{"formula": "monoclinic C4H2N2O4", "sg": "P2_1/c", "xc": "HSE06+D3(BJ)", "calculated band gap [eV]": 3.83}
{"formula": "tetragonal SmSnO", "sg": "P4/nmm", "xc": "GGA-PBEsol", "net magnetic moment [μB per atom]": 1.76}
{"formula": "tetragonal Am2O2BrCl", "sg": "P4mm", "case": "+3% (100) biaxial strain, out-of-plane dimension fixed", "xc": "GGA-PBEsol", "net magnetic moment [μB per atom]": 2.00}
{"formula": "monoclinic Y4SnBiS2", "sg": "P2/m", "xc": "LDA (VWN)", "density of states within about 0.2 eV of the Fermi level [states/eV per atom]": 0.387}
{"formula": "triclinic ScICl", "sg": "P1", "case": "P1 ordering", "xc": "r2SCAN+D3(BJ)", "remark": "doubtful: it includes the strain energy of another functional's geometry", "energy relative to the C2/m order [meV/atom]": -2.043}
{"formula": "TaCo", "sg": "Pm-3m", "case": "-2% biaxial strain in the (001) plane", "xc": "GGA-PBEsol", "remark": "not the ground state", "mean Fermi velocity [10⁵ m/s]": 3.118, "spin polarisation near the Fermi level [%]": -12.71, "largest spin moment on one atom [μB]": 0.886, "orbital moment of the most magnetic element [μB]": 0.074, "mean in-plane stress, positive in tension [GPa]": 3.070}
{"formula": "cubic lead selenide", "sg": "Pm-3m", "xc": "r²SCAN", "mean Fermi velocity [10⁵ m/s]": 4.293}
{"formula": "NbMoCdC", "sg": "P-3m1", "xc": "PET-OMAD-S (machine-learned potential)", "lowest optical phonon at the zone centre (negative if imaginary) [cm⁻¹]": 51.56}
{"formula": "cubic Pt7Co", "sg": "Fm-3m", "case": "in the Ru7Co lattice", "xc": "PBEsol+SOC", "net magnetic moment [μB per atom]": 0.37}
{"formula": "orthorhombic Cd5S3Te2", "sg": "Imm2", "case": "(010) biaxial strain, ε = -0.75%", "xc": "HSE", "longest distance from Cd to its first shell of neighbours [Å]": 2.828, "strain normal to the (010) plane [%]": 0.690}
{"formula": "monoclinic C12H9NOS2", "sg": "P2_1/c", "xc": "DD-r2SCANH", "calculated band gap [eV]": 4.63}
{"formula": "rhombohedral W6Cu7", "sg": "R-3m", "xc": "PET-OMat-S (machine-learned potential)", "bulk modulus [GPa]": 229}
{"formula": "monoclinic CsRbK4Cl6", "sg": "C2/m", "xc": "r²SCAN", "mean electron effective mass [electron masses]": 0.45}
{"formula": "cubic Rh3GaC", "sg": "Pm-3m", "xc": "HSE", "bulk modulus [GPa]": 250}
{"formula": "trigonal Ga6As5Sb", "sg": "P3m1", "case": "in the Al6As5Sb lattice", "xc": "GGA-PBEsol", "bulk modulus [GPa]": 63}
{"formula": "Pb4SnSe2Te3", "sg": "R3m", "xc": "GGA-PBEsol", "formation energy [eV per atom]": -0.42}
{"formula": "trigonal Rh3Zn2Sb", "sg": "P-3m1", "case": "uniaxially strained by -0.8% along [11-20]", "xc": "DFT-LDA", "remark": "doubtful", "energy relative to the unstrained cell [meV/atom]": 0.174}
{"formula": "trigonal Ti6In2N", "sg": "P-3m1", "xc": "SOGGA", "volume [Å³ per atom]": 15.7}
{"formula": "tetragonal SnGe9", "sg": "I-4m2", "xc": "r²SCAN", "formation energy [eV per atom]": 0.03}
{"formula": "tetragonal AuHg2GaTe4", "sg": "I-4", "xc": "r²SCAN", "lowest optical phonon at the zone centre (negative if imaginary) [cm⁻¹]": 18.62}
{"formula": "tetragonal MgCd2ZnSe4", "sg": "P-42m", "xc": "GGA-PBEsol", "elastic Debye temperature [K]": 211.8}
{"formula": "monoclinic Pt4BSi", "sg": "C2/m", "xc": "MACE-MPA-0 (machine-learned potential)", "formation energy [eV per atom]": -0.44}
{"formula": "Ta2W2Co", "sg": "I4/mmm", "xc": "GGA-PBEsol", "remark": "not the ground state", "elastic constant C13 [GPa]": 174.5, "elastic constant C33 [GPa]": 334.9, "elastic constant C44 [GPa]": 86.67, "largest spin moment on one atom [μB]": 0.586, "Poisson's ratio (Hill average)": 0.343, "longitudinal speed of sound in a polycrystal [km/s]": 4.622}
{"formula": "monoclinic AlSc6InN8", "sg": "C2/m", "xc": "r²SCAN", "mean electron effective mass [electron masses]": 0.34}
{"formula": "rhombohedral Sn2Te3", "sg": "R-3m", "xc": "HSEsol", "density of states within about 0.2 eV of the Fermi level [states/eV per atom]": 0.283}
{"formula": "RbFeGaF6", "sg": "P312", "case": "+3.6% shear strain between [0001] and [1-100]", "xc": "r²SCAN", "net magnetic moment [μB per atom]": 0.44}
{"formula": "CsGeBiCl6", "sg": "P312", "xc": "GGA-PBEsol", "volume [Å³ per atom]": 35.6}
{"formula": "monoclinic B4SbAsP2", "sg": "Pm", "case": "[010]–[001] shear strain: +1.5%", "xc": "TASK", "mean electron effective mass [electron masses]": 0.29}
{"formula": "tetragonal Y3Co2Zn", "sg": "P4/mmm", "xc": "PBEsol+SOC", "density of states within about 0.2 eV of the Fermi level [states/eV per atom]": 0.630, "largest spin moment on one atom [μB]": 0.557, "largest orbital moment on one atom, in size [μB]": 0.043}
{"formula": "hexagonal Zr3Pd2NiAl3", "sg": "P-62m", "case": "uniaxially strained by +1% along [11-20]", "xc": "HSE", "calculated band gap [eV]": 0.00}
{"formula": "trigonal W3MoMn8", "sg": "P3m1", "xc": "MACE-MPA-0 (machine-learned potential)", "shear modulus (Hill average) [GPa]": 92.80, "Young's modulus (Hill average) [GPa]": 244.0, "elastic constant C11 [GPa]": 343.6, "elastic constant C12 [GPa]": 154.6, "elastic constant C13 [GPa]": 158.2, "elastic constant C33 [GPa]": 347.1}
{"formula": "trigonal AlGeS3", "sg": "P-31m", "xc": "vdW-DF3-opt2", "remark": "doubtful", "mean electron effective mass [electron masses]": 0.43}